First-principles data

## Hf4C2SbTe (space group P-6m2), N atom occupying a C lattice site, on 1 of 8 sublattice sites
r2SCAN meta-GGA results
near-Fermi-level density of states (DOS, window half-width ≈ 0.4 eV): 0.302 states/eV per atom

## lithium thallium chloride Li2TlCl3, (010)-oriented film, approximately 8 Å thick, indexed in the unit cell of the ordered structure
TASK results
electron affinity: 1.46 eV

## Sc5SnBi4 (space group I4/m), (110) surface, 13.2 Å film
HSE06 hybrid DFT results
WF: 4.55 eV

## Ru-Pt-Ni-Al compound RuPtNi2Al2, (110)-oriented film, thickness t ≈ 8 Å
optPBE-vdW results
calculated band gap: 0.00 eV

## Bi2AgO3F (0 1 0) surface (space group P2_1/m), 8.9 Å slab
DFT (PBEsol) results
ionization potential: 4.87 eV

## ordered In0.6Al0.4P0.2As0.8 (space group Imm2)
HSE06 hybrid DFT results
a-axis length: 4.158 Å
unit-cell parameter b: 4.169 Å
unit cell dimension c: 29.46 Å
density: 4.742 g cm⁻³
mean nearest-neighbor separation: 2.518 Å
minimum interatomic distance: 2.425 Å

## NiAuSn4 (space group P21/c)
DFT (PBEsol) results
calculated band gap: 0.00 eV

## calcium iodide (space group R-3m)
rVV10 results
V/N: 40.3 Å³ per atom

## yttrium diselenide (space group P-1)
MS0 results
V/N: 26.9 Å³ per atom

## Y-Cu-Ga compound YCu4Ga (space group Cmmm), neutral Y vacancy, supercell size: 36 atoms
HSE06 hybrid DFT results
near-Fermi-level density of states (DOS, window half-width ≈ 0.4 eV): 0.375 states/eV per atom

## La-Pt-Pd-In compound LaPtPdIn (space group P-6m2), Au atom occupying a Pt lattice site, on 1 of 8 sublattice sites
MS1 results
remark: doubtful: it includes the strain energy of another functional's geometry
substitution energy: 0.28 eV

## MgAgInSe3 (space group Cm)
PET-OMat-S+D3(BJ) (machine-learned potential) results
remark: without LO-TO splitting
highest-frequency Γ mode without LO–TO splitting: 298 cm⁻¹